Simulation summary

the product complex of the gas-phase protolysis Ru(Me-amd)2(CO)2 + HI → Ru(Me-amd)I(CO)2 + HMe-amd, singlet; HMe-amd: N,N'-dimethylacetamidine, Me-amd: N,N'-dimethylacetamidinate by ωB97X-D3(BJ) → r_H–N (bond formed during the reaction) 1.01 angstrom, H-N Mayer bond order (bond formed by the reaction) 0.91
reactant complex of the gas-phase protolysis Hf(N(CH3)2)4 + CH3CH(CH3)OH → Hf(CH3CH(CH3)O)(N(CH3)2)3 + HN(CH3)2, multiplicity: singlet by ωB97X-D3(BJ) → r_H–N (bond formed during the reaction) 2.24 angstrom, H-N Mayer bond order (bond formed by the reaction) 0.03
product complex of the gas-phase protolysis Rh(Me-amd)(CO)2 + HBr → RhBr(CO)2 + HMe-amd, singlet; HMe-amd: N,N'-dimethylacetamidine, Me-amd: N,N'-dimethylacetamidinate by ωB97X-D3(BJ) → r_H–N (bond formed during the reaction) 1.01 angstrom, H-N Mayer bond order (bond formed by the reaction) 0.94
the reactant complex of the gas-phase protolysis Sc(Me-amd)Cp2 + HCl → ScCp2Cl + HMe-amd, singlet; HMe-amd: N,N'-dimethylacetamidine, Me-amd: N,N'-dimethylacetamidinate by ωB97X-D3(BJ) → r_H–N (bond formed during the reaction) 1.65 angstrom, H-N Mayer bond order (bond formed by the reaction) 0.10